With WC, we obtain for GeSi2 [P-3m1] ((0001) plane strained biaxially by +1.5%) a strain energy of 5.753 meV per atom and a mean in-plane normal stress in the tension-positive convention of 2.888 GPa. With DFT (r2SCAN), we obtain for CaGe4O9 [C2] ((010) plane strained biaxially by +1%) a strain energy of 1.777 meV per atom and a mean in-plane normal stress in the tension-positive convention of 2.332 GPa. Calculations on ferroelectric orthorhombic HfO2 (-4.5% uniaxial deformation along [001], cell otherwise fixed) with DFT (PBEsol) yield a strain energy of 27.39 meV per atom and a uniaxial stress σ (positive in tension) of -16.69 GPa. Calculations on B2S3 [Cmc2_1] (+0.5% strain applied along the [100] axis) with DFT (LDA) yield a strain energy of 0.166 meV per atom and a uniaxial stress σ (positive in tension) of 0.881 GPa. With OFR2, we obtain for Al2ZrO5 [Cmcm] ((001)-plane biaxial strain: +1%, cell clamped out of plane) a strain energy of 2.703 meV per atom and a mean in-plane normal stress in the tension-positive convention of 4.175 GPa. Calculations on InGa3PSb3 [P3m1] (-3% uniaxial deformation along [1-100], cell otherwise fixed) with hybrid DFT (HSE06) yield a strain energy of 7.859 meV per atom and a uniaxial stress σ (positive in tension) of -3.086 GPa. Calculations on TiAl2 [Cmmm] ((100) plane strained biaxially by -3%) with EAM (force field) yield a strain energy of 18.89 meV per atom and a mean in-plane normal stress in the tension-positive convention of -6.414 GPa. Calculations on BaAsF [Cmcm] (-2% biaxial strain in the (001) plane) with DFT (PBEsol) yield a strain energy of 6.298 meV per atom and a mean in-plane normal stress in the tension-positive convention of -2.258 GPa. Calculations on L12 Mn3Ge [Pm-3m] (-1% biaxial strain in the (001) plane) with HSEsol (remark: doubtful) yield a strain energy of 1.017 meV per atom and a mean in-plane normal stress in the tension-positive convention of -0.966 GPa. With DFT (PBEsol), we obtain for cubic KTaO3 (shear strain of +2.4% between the [110] and [001] directions) a strain energy of 2.268 meV per atom and a tangential stress of 2.393 GPa. Calculations on Rb2SeCl4IBr [I4mm] (+2.25% shear strain between [100] and [001]) with DFT (r2SCAN) yield a strain energy of 0.352 meV per atom and a tangential stress of 0.180 GPa. With DFT (LDA), we obtain for MgC2 [P4_2/mnm] ((110) plane strained biaxially by +1.6%) a strain energy of 3.831 meV per atom and a mean in-plane normal stress in the tension-positive convention of 3.226 GPa. With PET-OMat-S (machine-learned potential), we obtain for V2Sn [I4/mmm] (+2% biaxial strain in the (100) plane) a strain energy of 8.582 meV per atom and a mean in-plane normal stress in the tension-positive convention of 4.297 GPa. Calculations on GeSi3 [P2/m] ((010)-plane biaxial strain: -1.5%, cell clamped out of plane) with r2SCAN+rVV10 yield a strain energy of 7.043 meV per atom and a mean in-plane normal stress in the tension-positive convention of -3.758 GPa. Calculations on In3Ga3Sb2P4 [Cm] ((001) plane strained biaxially by -0.8%) with DFT (r2SCAN) yield a strain energy of 1.232 meV per atom and a mean in-plane normal stress in the tension-positive convention of -0.978 GPa. Calculations on HfFeIrIn [F-43m] ((110) plane strained biaxially by +1.2%) with hybrid DFT (HSE06) yield a strain energy of 5.788 meV per atom and a mean in-plane normal stress in the tension-positive convention of 4.716 GPa. With WC, we obtain for Li2Ba2ZrS5 [C2/m] ((001) plane strained biaxially by +0.5%) a strain energy of 0.345 meV per atom and a mean in-plane normal stress in the tension-positive convention of 0.490 GPa. With PET-OMat-S (machine-learned potential), we obtain for Co2HfSi2 [I4/mmm] ((110) plane strained biaxially by +1%) a strain energy of 3.094 meV per atom and a mean in-plane normal stress in the tension-positive convention of 3.632 GPa. With DFT (r2SCAN), we obtain for ZnN6 [C2] ((001) plane strained biaxially by -2.4%) a strain energy of 2.573 meV per atom and a mean in-plane normal stress in the tension-positive convention of -1.241 GPa. With DFT (r2SCAN), we obtain for CuGaCl4 [I-4] ((001) plane strained biaxially by -1%) a strain energy of 0.157 meV per atom and a mean in-plane normal stress in the tension-positive convention of -0.093 GPa. Calculations on K2LiAlH6 [Fm-3m] ((001) plane strained biaxially by +1.6%) with DFT (r2SCAN) yield a strain energy of 1.010 meV per atom and a mean in-plane normal stress in the tension-positive convention of 0.838 GPa. Calculations on wurtzite CdS [P6_3mc] (-2% strain applied along the [11-20] axis) with vdW-DF-C09 yield a strain energy of 1.321 meV per atom and a uniaxial stress σ (positive in tension) of -0.835 GPa. Calculations on LiScPtSi [F-43m] ((001) plane strained biaxially by +1%) with WC yield a strain energy of 1.461 meV per atom and a mean in-plane normal stress in the tension-positive convention of 1.669 GPa. With DFT (PBEsol), we obtain for rocksaline MgMoN2 ((0001)-plane biaxial strain: +3%, cell clamped out of plane) a strain energy of 35.32 meV per atom and a mean in-plane normal stress in the tension-positive convention of 19.10 GPa. Calculations on Cu2AlBSe4 [I-4] (+1.5% strain applied along the [001] axis) with DFT (PBEsol) yield a strain energy of 0.932 meV per atom and a uniaxial stress σ (positive in tension) of 1.076 GPa. With DFT (PBEsol), we obtain for CdZnSSe [Pmm2] ((001) plane strained biaxially by -1.2%) a strain energy of 1.543 meV per atom and a mean in-plane normal stress in the tension-positive convention of -0.773 GPa. Calculations on Ge2As2Te5 [P-3m1] (-2.4% biaxial strain in the (10-10) plane) with r2SCAN+rVV10 yield a strain energy of 8.550 meV per atom and a mean in-plane normal stress in the tension-positive convention of -2.182 GPa. With DFT (r2SCAN), we obtain for ScAlN2 [I4_1/amd] ((110) plane strained biaxially by -1.5%) a strain energy of 8.522 meV per atom and a mean in-plane normal stress in the tension-positive convention of -9.023 GPa. With r2SCAN+D3(BJ)-ATM, we obtain for Ag2TeI4 [I4/m] ((100) plane strained biaxially by +0.8%) a strain energy of 0.464 meV per atom and a mean in-plane normal stress in the tension-positive convention of 0.256 GPa. Calculations on Cd3ZnSe4 [Amm2] (shear strain of +3.6% between the [010] and [100] directions) with DFT (r2SCAN) yield a strain energy of 1.126 meV per atom and a tangential stress of 0.368 GPa. With MACE-MPA-0 (machine-learned potential), we obtain for galena (PbS) [Fm-3m] (+0.5% strain applied along the [110] axis) a strain energy of 0.109 meV per atom and a uniaxial stress σ (positive in tension) of 0.258 GPa. Calculations on AlBNP [P3m1] ((0001)-plane biaxial strain: +1.5%, cell clamped out of plane) with PET-OMAD-S (machine-learned potential) yield a strain energy of 6.532 meV per atom and a mean in-plane normal stress in the tension-positive convention of 5.912 GPa.